First-principles data

Within DFT-PBEsol, Cd2ZnSeTe2 (Cmc21) is found to have a harmonic average of the effective mass of holes over crystal directions of 0.175 mₑ, a VRH shear modulus G of 16.99 GPa, an E_VRH of 45.54 GPa, a Poisson's ratio (Voigt–Reuss–Hill average) of 0.340, a speed of sound (longitudinal, polycrystalline) of 3.477 km/s and a polycrystalline shear wave velocity of 1.711 km/s.

K₂Sr₂AsP (P-4m2) was studied in WC (remark: doubtful), where its harmonic average of the effective mass of holes over crystal directions equals 1.275 mₑ.

RbNa₅H₆ (P-62m) was studied in DFT-PBEsol (remark: doubtful), where its harmonic average of the effective mass of holes over crystal directions equals 1.485 mₑ.

Within DFT-PBEsol, Rb₂SiF₂Cl₄ (C2/m) (remark: doubtful) is found to have a harmonic average of the effective mass of holes over crystal directions of 1.562 mₑ.

Within rVV10, TlBiCl₆ (P312) is found to have a harmonic average of the effective mass of holes over crystal directions of 1.173 mₑ, a VRH shear modulus G of 5.07 GPa, an E_VRH of 13.32 GPa, a C11 of 24.48 GPa and a C12 of 12.35 GPa.

Pb6S2Se3Te (P2/m) was studied in DFT-r2SCAN (remark: doubtful), where its harmonic average of the effective mass of holes over crystal directions equals 0.138 mₑ.

half-Heusler NbIrGe was studied in DFT-r2SCAN, where its harmonic average of the effective mass of holes over crystal directions equals 0.650 mₑ.

HgZn₂Te₃ (C2) was studied in DFT (LDA) (remark: doubtful: the gap is so narrow that the bands may be inverted), where its harmonic average of the effective mass of holes over crystal directions equals 0.296 mₑ.

Within DFT-PBEsol, MgBePb2P4 (I-4) (remark: doubtful: the gap is so narrow that the bands may be inverted) is found to have a harmonic average of the effective mass of holes over crystal directions of 0.107 mₑ.

InGa₄P₂As₃ (R3m) was studied in DFT (LDA), where its harmonic average of the effective mass of holes over crystal directions equals 0.070 mₑ.

Within DFT-PBEsol, KRbHgTe (F-43m) is found to have a harmonic average of the effective mass of holes over crystal directions of 0.560 mₑ, a VRH shear modulus G of 9.45 GPa, an E_VRH of 23.77 GPa, a C11 of 25.07 GPa and a C12 of 11.93 GPa.

Within MVS, MgIn₂SiO₆ (R3) is found to have a harmonic average of the effective mass of holes over crystal directions of 4.337 mₑ.

Within mBJ, Sc₂BiSbO₈ (Cmmm) is found to have a harmonic average of the effective mass of holes over crystal directions of 2.275 mₑ.

CsBrF₂ (P6₃/mmc) was studied in DFT-r2SCAN (remark: doubtful), where its harmonic average of the effective mass of holes over crystal directions equals 3.587 mₑ.

Within EV93, InB₄PSb₂As₂ (P1) is found to have a harmonic average of the effective mass of holes over crystal directions of 0.244 mₑ.

Within DFT-r2SCAN, YTlSTe (R3m) is found to have a harmonic average of the effective mass of holes over crystal directions of 0.340 mₑ.

CsGaNH (P3m1) was studied in DFT-r2SCAN, where its harmonic average of the effective mass of holes over crystal directions equals 0.610 mₑ.

Ga₄Al₂P₃As₃ (P-4m2) was studied in PBEsol+D3(BJ), where its harmonic average of the effective mass of holes over crystal directions equals 0.194 mₑ.

Within DFT-r2SCAN, Sc₄In₃GaO₁₂ (P-1) (remark: doubtful) is found to have a harmonic average of the effective mass of holes over crystal directions of 1.886 mₑ.

Within DFT-PBEsol, La₂TlO₄F (C2/m) is found to have a harmonic average of the effective mass of holes over crystal directions of 1.758 mₑ, a VRH shear modulus G of 48.12 GPa, an E_VRH of 127.4 GPa, a Poisson's ratio (Voigt–Reuss–Hill average) of 0.324 and a speed of sound (longitudinal, polycrystalline) of 4.778 km/s.

Within DFT-r2SCAN, FrZnI₃ (P6₃/mmc) (remark: doubtful) is found to have a harmonic average of the effective mass of holes over crystal directions of 1.057 mₑ.

Co2SbAsO2 (P21) was studied in DFT-PBEsol, where its harmonic average of the effective mass of holes over crystal directions equals 1.956 mₑ, its VRH shear modulus G equals 77.78 GPa, its E_VRH equals 200.6 GPa, its Poisson's ratio (Voigt–Reuss–Hill average) equals 0.289 and its speed of sound (longitudinal, polycrystalline) equals 5.794 km/s.

CsRbZn₂I₆ (Cm) was studied in DFT (LDA) (remark: doubtful: it relaxed to a cell whose proportions differ from the given one's by over 8%), where its harmonic average of the effective mass of holes over crystal directions equals 0.715 mₑ, its highest Γ-point phonon frequency of the simulation cell equals 205.4 1/cm and its energy relative to the composition-weighted average of CsZnI₃ and RbZnI₃ in their Cmc21 forms equals 0.199 meV atom⁻¹.

Within DFT-PBEsol, CsRbLi₄P₂ (Pmm2) (remark: doubtful) is found to have a harmonic average of the effective mass of holes over crystal directions of 0.505 mₑ.